{"formula": "Ca2Sb2O2Se3", "sg": "C2/m, #12", "case": "conduction-band electrons", "xc": "HSE06 + SOC", "(PF/τ)_max (300 K) [×10¹⁰ W/(m K² s)]": 19, "(PF/τ)_max (600 K) [×10¹⁰ W/(m K² s)]": 54, "(PF/τ)_max (900 K) [×10¹⁰ W/(m K² s)]": 84}
{"formula": "Rh2O3(II)-type Al2O3", "xc": "r2SCAN", "average phonon frequency of the Al atoms [cm⁻¹]": 422, "average phonon frequency of the O atoms [cm⁻¹]": 541}
{"formula": "LaMgCuP2", "sg": "P3m1, #156", "case": "calculated at 300 K", "xc": "r2SCAN", "third- to second-order force ratio F3/F2 in percent at classical thermal displacements": 19, "four-phonon share of heat-carrying phonon scattering in per cent": 27, "percentage of lattice thermal conductivity from wave-like tunnelling": 5}
{"formula": "Ca2TeO5", "sg": "C2/c", "case": "at 300 K", "xc": "r2SCAN", "a-axis phonon thermal conductivity κph [W/mK]": 4.1, "lattice thermal conductivity along the b axis [W/mK]": 4.1, "lattice thermal conductivity along the c axis [W/mK]": 5.4}